Relaxed structures from a DFT study of CH3CHCH2 adsorbed on Si/Ti-terminated Ti5Si3(0001)

They can include metastable forms and reference structures, such as a clean host or a free molecule. Learned potentials proposed many of the starting structures, and made any amorphous part.

A slab (C3H6Si36Ti54, net moment 3.2 μB), relaxed in rev-vdW-DF2 with the first 48 atoms held:
99
Lattice="12.894 0 0 -6.447 11.1665 0 0 0 25" pbc="T T F"
Si 6.447 0.807 6
Si 2.525 1.458 6
Si 10.369 1.458 6
Ti 0 1.858 6
Ti 4.838 2.793 6
Ti 8.056 2.793 6
Si 0 4.529 6
Si 3.922 5.18 6
Si 8.972 5.18 6
Ti 6.447 5.58 6
Ti -1.609 6.515 6
Ti 1.609 6.515 6
Si 6.447 8.251 6
Si -2.525 8.902 6
Si 2.525 8.902 6
Ti 0 9.303 6
Ti -4.838 10.237 6
Ti 4.838 10.237 6
Ti 4.298 0 7.276
Ti 8.596 0 7.276
Ti -2.149 3.722 7.276
Ti 2.149 3.722 7.276
Ti -4.298 7.444 7.276
Ti 4.298 7.444 7.276
Ti 1.609 0.929 8.552
Ti 11.285 0.929 8.552
Ti 6.447 1.864 8.552
Si 3.922 2.264 8.552
Si 8.972 2.264 8.552
Si 0 2.915 8.552
Ti 4.838 4.651 8.552
Ti 8.056 4.651 8.552
Ti 0 5.586 8.552
Si -2.525 5.987 8.552
Si 2.525 5.987 8.552
Si 6.447 6.637 8.552
Ti -1.609 8.373 8.552
Ti 1.609 8.373 8.552
Ti 6.447 9.308 8.552
Si -3.922 9.709 8.552
Si 3.922 9.709 8.552
Si 0 10.36 8.552
Ti 4.298 0 9.829
Ti 8.596 0 9.829
Ti -2.149 3.722 9.829
Ti 2.149 3.722 9.829
Ti -4.298 7.444 9.829
Ti 4.298 7.444 9.829
Ti -0.004 1.812 11.033
Ti -4.876 10.256 11.035
Ti 4.866 10.255 11.026
Si 6.45 0.783 11.081
Si 2.558 1.478 11.143
Si 10.34 1.473 11.111
Ti 4.872 2.814 11.085
Ti 8.03 2.811 11.085
Si 0 4.475 11.125
Si 3.9 5.195 11.084
Si 8.996 5.194 11.082
Ti 6.449 5.55 11.086
Ti -1.582 6.53 11.083
Ti 1.585 6.529 11.082
Si 6.446 8.22 11.113
Si -2.57 8.928 11.126
Si 2.568 8.927 11.122
Ti 0 9.275 11.083
Ti 4.343 0.034 12.537
Ti 8.572 0.037 12.54
Ti 2.197 3.737 12.536
Ti 10.699 3.728 12.536
Ti 4.32 7.407 12.539
Ti 8.577 7.399 12.536
Ti 11.383 0.874 13.485
Ti 6.455 1.843 13.477
Si 0 2.954 13.53
Ti 4.827 4.669 13.476
Ti 8.068 4.659 13.474
Ti 0.003 5.601 13.476
Ti -1.595 8.368 13.48
Ti 1.591 8.361 13.47
Ti 6.454 9.445 13.488
Si -3.884 9.683 13.527
Si 3.888 9.688 13.54
Ti 1.542 0.894 13.648
Si 3.961 2.287 13.69
Si 8.957 2.277 13.705
Si -2.49 6.006 13.695
Si 2.497 6.008 13.698
Si 6.45 6.619 13.707
Si 0.008 10.32 13.703
C 6.436 11.155 15.114
H 6.384 10.065 15.446
H 11.904 0.444 15.461
C 1.113 0.7 15.758
H 1.911 0.025 16.108
H 0.003 2.458 16.385
C 0.861 1.849 16.709
H 1.731 2.52 16.771
H 0.65 1.483 17.732

A slab (C3H6Si36Ti54, net moment 1.4 μB), relaxed in rev-vdW-DF2 with the first 48 atoms held:
99
Lattice="12.894 0 0 -6.447 11.1665 0 0 0 25" pbc="T T F"
Si 6.447 0.807 6
Si 2.525 1.458 6
Si 10.369 1.458 6
Ti 0 1.858 6
Ti 4.838 2.793 6
Ti 8.056 2.793 6
Si 0 4.529 6
Si 3.922 5.18 6
Si 8.972 5.18 6
Ti 6.447 5.58 6
Ti -1.609 6.515 6
Ti 1.609 6.515 6
Si 6.447 8.251 6
Si -2.525 8.902 6
Si 2.525 8.902 6
Ti 0 9.303 6
Ti -4.838 10.237 6
Ti 4.838 10.237 6
Ti 4.298 0 7.276
Ti 8.596 0 7.276
Ti -2.149 3.722 7.276
Ti 2.149 3.722 7.276
Ti -4.298 7.444 7.276
Ti 4.298 7.444 7.276
Ti 1.609 0.929 8.552
Ti 11.285 0.929 8.552
Ti 6.447 1.864 8.552
Si 3.922 2.264 8.552
Si 8.972 2.264 8.552
Si 0 2.915 8.552
Ti 4.838 4.651 8.552
Ti 8.056 4.651 8.552
Ti 0 5.586 8.552
Si -2.525 5.987 8.552
Si 2.525 5.987 8.552
Si 6.447 6.637 8.552
Ti -1.609 8.373 8.552
Ti 1.609 8.373 8.552
Ti 6.447 9.308 8.552
Si -3.922 9.709 8.552
Si 3.922 9.709 8.552
Si 0 10.36 8.552
Ti 4.298 0 9.829
Ti 8.596 0 9.829
Ti -2.149 3.722 9.829
Ti 2.149 3.722 9.829
Ti -4.298 7.444 9.829
Ti 4.298 7.444 9.829
Ti -1.58 6.528 11.038
Ti 0.009 9.27 11.027
Si 6.449 0.756 11.126
Si 2.546 1.466 11.081
Si 10.348 1.466 11.072
Ti 0 1.815 11.068
Ti 4.866 2.797 11.088
Ti 8.032 2.803 11.081
Si -0.003 4.482 11.116
Si 3.899 5.197 11.098
Si 9.014 5.197 11.113
Ti 6.459 5.541 11.077
Ti 1.575 6.533 11.14
Si 6.439 8.204 11.106
Si -2.542 8.914 11.14
Si 2.562 8.923 11.059
Ti -4.866 10.238 11.092
Ti 4.869 10.246 11.087
Ti 4.247 0.008 12.538
Ti 8.65 0.006 12.532
Ti 2.167 3.702 12.517
Ti 10.742 3.668 12.529
Ti -4.308 7.46 12.542
Ti 4.254 7.439 12.566
Ti 1.553 8.426 13.383
Ti 1.617 0.919 13.462
Ti 11.295 0.923 13.455
Ti 6.448 1.903 13.471
Ti 4.832 4.642 13.461
Ti 8.036 4.636 13.465
Ti -0.017 5.636 13.49
Ti -1.443 8.266 13.527
Ti 6.453 9.275 13.481
Si -0.01 10.423 13.523
Si 0.008 2.879 13.642
Si -2.54 5.95 13.57
Si 3.953 2.279 13.702
Si 8.938 2.277 13.706
Si 2.489 5.937 13.726
Si 6.435 6.601 13.665
Si -3.934 9.705 13.702
Si 3.956 9.721 13.702
C 0.241 7.488 15.064
C 1.037 6.205 15.296
H 1.012 8.3 15.263
H 0.392 5.297 15.506
H -1.75 8.426 15.615
C -0.891 7.823 16.039
H 1.731 6.244 16.147
H -1.347 6.916 16.455
H -0.539 8.469 16.861

A slab (C3H6Si36Ti54, net moment 0.3 μB), relaxed in rev-vdW-DF2 with the first 48 atoms held:
99
Lattice="12.894 0 0 -6.447 11.1665 0 0 0 25" pbc="T T F"
Si 6.447 0.807 6
Si 2.525 1.458 6
Si 10.369 1.458 6
Ti 0 1.858 6
Ti 4.838 2.793 6
Ti 8.056 2.793 6
Si 0 4.529 6
Si 3.922 5.18 6
Si 8.972 5.18 6
Ti 6.447 5.58 6
Ti -1.609 6.515 6
Ti 1.609 6.515 6
Si 6.447 8.251 6
Si -2.525 8.902 6
Si 2.525 8.902 6
Ti 0 9.303 6
Ti -4.838 10.237 6
Ti 4.838 10.237 6
Ti 4.298 0 7.276
Ti 8.596 0 7.276
Ti -2.149 3.722 7.276
Ti 2.149 3.722 7.276
Ti -4.298 7.444 7.276
Ti 4.298 7.444 7.276
Ti 1.609 0.929 8.552
Ti 11.285 0.929 8.552
Ti 6.447 1.864 8.552
Si 3.922 2.264 8.552
Si 8.972 2.264 8.552
Si 0 2.915 8.552
Ti 4.838 4.651 8.552
Ti 8.056 4.651 8.552
Ti 0 5.586 8.552
Si -2.525 5.987 8.552
Si 2.525 5.987 8.552
Si 6.447 6.637 8.552
Ti -1.609 8.373 8.552
Ti 1.609 8.373 8.552
Ti 6.447 9.308 8.552
Si -3.922 9.709 8.552
Si 3.922 9.709 8.552
Si 0 10.36 8.552
Ti 4.298 0 9.829
Ti 8.596 0 9.829
Ti -2.149 3.722 9.829
Ti 2.149 3.722 9.829
Ti -4.298 7.444 9.829
Ti 4.298 7.444 9.829
Ti 4.874 2.82 11.029
Ti 8.027 2.812 11.035
Ti 6.446 5.543 11.03
Si 6.446 0.767 11.145
Si 2.574 1.487 11.128
Si 10.329 1.481 11.121
Ti 0.004 1.827 11.085
Si 0.003 4.502 11.079
Si 3.893 5.197 11.112
Si 8.998 5.197 11.141
Ti -1.579 6.53 11.079
Ti 1.582 6.53 11.086
Si 6.446 8.202 11.12
Si -2.545 8.913 11.078
Si 2.547 8.912 11.08
Ti 0.002 9.262 11.083
Ti -4.86 10.253 11.087
Ti 4.862 10.25 11.082
Ti -2.107 3.75 12.532
Ti 2.12 3.762 12.538
Ti -4.253 7.465 12.53
Ti 4.251 7.451 12.537
Ti -2.138 11.111 12.531
Ti 2.147 11.111 12.535
Ti 1.605 0.924 13.482
Ti 11.302 0.921 13.476
Si 3.89 2.245 13.514
Si 9.014 2.245 13.533
Ti 4.943 4.603 13.489
Ti 7.94 4.579 13.549
Ti 0.003 5.574 13.47
Si 6.449 6.68 13.523
Ti -1.627 8.378 13.471
Ti 1.634 8.38 13.477
Ti 6.451 9.334 13.468
Ti 6.461 1.958 13.65
Si 0.006 2.876 13.705
Si -2.503 5.995 13.671
Si 2.51 5.997 13.707
Si -3.954 9.729 13.713
Si 3.964 9.725 13.705
Si 0.003 10.317 13.685
C 6.444 3.731 15.223
H 5.482 4.302 15.434
H 8.108 5.326 15.418
C 6.271 2.328 15.72
C 7.58 4.475 15.954
H 5.314 2.095 16.195
H 7.124 1.926 16.285
H 8.346 3.779 16.316
H 7.166 5.025 16.813

A slab (C3H6Si36Ti54, net moment 0.1 μB), relaxed in rev-vdW-DF2 with the first 48 atoms held:
99
Lattice="12.894 0 0 -6.447 11.1665 0 0 0 25" pbc="T T F"
Si 6.447 0.807 6
Si 2.525 1.458 6
Si 10.369 1.458 6
Ti 0 1.858 6
Ti 4.838 2.793 6
Ti 8.056 2.793 6
Si 0 4.529 6
Si 3.922 5.18 6
Si 8.972 5.18 6
Ti 6.447 5.58 6
Ti -1.609 6.515 6
Ti 1.609 6.515 6
Si 6.447 8.251 6
Si -2.525 8.902 6
Si 2.525 8.902 6
Ti 0 9.303 6
Ti -4.838 10.237 6
Ti 4.838 10.237 6
Ti 4.298 0 7.276
Ti 8.596 0 7.276
Ti -2.149 3.722 7.276
Ti 2.149 3.722 7.276
Ti -4.298 7.444 7.276
Ti 4.298 7.444 7.276
Ti 1.609 0.929 8.552
Ti 11.285 0.929 8.552
Ti 6.447 1.864 8.552
Si 3.922 2.264 8.552
Si 8.972 2.264 8.552
Si 0 2.915 8.552
Ti 4.838 4.651 8.552
Ti 8.056 4.651 8.552
Ti 0 5.586 8.552
Si -2.525 5.987 8.552
Si 2.525 5.987 8.552
Si 6.447 6.637 8.552
Ti -1.609 8.373 8.552
Ti 1.609 8.373 8.552
Ti 6.447 9.308 8.552
Si -3.922 9.709 8.552
Si 3.922 9.709 8.552
Si 0 10.36 8.552
Ti 4.298 0 9.829
Ti 8.596 0 9.829
Ti -2.149 3.722 9.829
Ti 2.149 3.722 9.829
Ti -4.298 7.444 9.829
Ti 4.298 7.444 9.829
Ti 4.864 2.809 11.018
Ti 8.017 2.814 11.041
Si 6.446 0.779 11.114
Si 2.568 1.483 11.126
Si 10.326 1.482 11.122
Ti 0.001 1.835 11.091
Si 0.01 4.512 11.065
Si 3.892 5.197 11.086
Ti 6.448 5.531 11.061
Ti -1.566 6.539 11.065
Ti 1.587 6.539 11.085
Si 6.45 8.192 11.13
Si -2.542 8.918 11.079
Si 2.56 8.92 11.091
Ti 0.009 9.276 11.088
Ti -4.861 10.251 11.088
Ti 4.872 10.253 11.077
Si 9.01 5.201 11.183
Ti -2.06 3.739 12.523
Ti 2.118 3.765 12.538
Ti 4.274 7.432 12.544
Ti -4.249 7.473 12.54
Ti -2.123 11.123 12.537
Ti 2.132 11.138 12.537
Ti 4.91 4.59 13.426
Ti 1.596 0.915 13.476
Ti 11.309 0.918 13.47
Ti 6.469 2.041 13.477
Si 3.888 2.24 13.514
Si 9.016 2.258 13.521
Ti 0.021 5.574 13.458
Ti -1.604 8.401 13.467
Ti 1.631 8.389 13.476
Ti 6.455 9.324 13.477
Si -2.456 6.02 13.627
Si 6.47 6.685 13.556
Si 0.02 2.868 13.737
Ti 8.046 4.647 13.744
Si 2.51 6.003 13.709
Si -3.945 9.735 13.71
Si 3.957 9.726 13.676
Si 0.011 10.351 13.706
C 6.32 3.749 15.106
H 9.33 4.178 15.323
H 5.262 4.06 15.367
H 6.425 2.706 15.537
C 7.221 4.738 15.73
C 8.584 4.333 16.177
H 6.755 5.572 16.255
H 8.608 3.35 16.683
H 9.05 5.103 16.805

A slab (C3H6Si36Ti54, net moment 0.9 μB), relaxed in rev-vdW-DF2 with the first 48 atoms held:
99
Lattice="12.894 0 0 -6.447 11.1665 0 0 0 25" pbc="T T F"
Si 6.447 0.807 6
Si 2.525 1.458 6
Si 10.369 1.458 6
Ti 0 1.858 6
Ti 4.838 2.793 6
Ti 8.056 2.793 6
Si 0 4.529 6
Si 3.922 5.18 6
Si 8.972 5.18 6
Ti 6.447 5.58 6
Ti -1.609 6.515 6
Ti 1.609 6.515 6
Si 6.447 8.251 6
Si -2.525 8.902 6
Si 2.525 8.902 6
Ti 0 9.303 6
Ti -4.838 10.237 6
Ti 4.838 10.237 6
Ti 4.298 0 7.276
Ti 8.596 0 7.276
Ti -2.149 3.722 7.276
Ti 2.149 3.722 7.276
Ti -4.298 7.444 7.276
Ti 4.298 7.444 7.276
Ti 1.609 0.929 8.552
Ti 11.285 0.929 8.552
Ti 6.447 1.864 8.552
Si 3.922 2.264 8.552
Si 8.972 2.264 8.552
Si 0 2.915 8.552
Ti 4.838 4.651 8.552
Ti 8.056 4.651 8.552
Ti 0 5.586 8.552
Si -2.525 5.987 8.552
Si 2.525 5.987 8.552
Si 6.447 6.637 8.552
Ti -1.609 8.373 8.552
Ti 1.609 8.373 8.552
Ti 6.447 9.308 8.552
Si -3.922 9.709 8.552
Si 3.922 9.709 8.552
Si 0 10.36 8.552
Ti 4.298 0 9.829
Ti 8.596 0 9.829
Ti -2.149 3.722 9.829
Ti 2.149 3.722 9.829
Ti -4.298 7.444 9.829
Ti 4.298 7.444 9.829
Ti -1.574 6.528 11.023
Ti 0.013 9.275 11.016
Si 6.449 0.753 11.147
Si 2.548 1.475 11.079
Si 10.353 1.463 11.065
Ti 0.004 1.82 11.073
Ti 4.869 2.81 11.095
Ti 8.035 2.804 11.074
Si 0 4.491 11.14
Si 3.88 5.205 11.103
Si 9.022 5.204 11.147
Ti 6.448 5.547 11.092
Ti 1.558 6.547 11.071
Si 6.441 8.223 11.077
Si -2.547 8.915 11.133
Si 2.561 8.92 11.093
Ti -4.867 10.254 11.085
Ti 4.871 10.251 11.075
Ti 4.235 0.033 12.542
Ti 8.662 0.012 12.532
Ti 10.759 3.639 12.531
Ti 2.156 3.702 12.539
Ti 4.311 7.451 12.542
Ti 8.526 7.482 12.533
Si -2.643 5.921 13.421
Si -0.008 10.464 13.447
Ti 1.632 0.911 13.465
Ti 11.29 0.921 13.454
Ti 6.448 1.917 13.474
Ti 7.993 4.606 13.466
Ti 4.797 4.67 13.49
Ti -1.386 8.225 13.5
Ti 1.58 8.415 13.478
Ti 6.467 9.29 13.469
Ti -0.076 5.582 13.587
Si 2.461 6.02 13.602
Si 3.955 2.297 13.722
Si 8.939 2.273 13.717
Si 0.016 2.863 13.673
Si 6.43 6.586 13.719
Si -3.915 9.7 13.697
Si 3.964 9.713 13.687
C 0.086 8.301 15.307
C -0.752 7.088 15.357
H 0.552 5.239 15.494
H 1.155 8.075 15.544
H -1.786 7.297 15.699
H -0.242 9.15 15.922
C -0.264 5.821 16.034
H -1.089 5.123 16.228
H 0.252 6.043 16.982
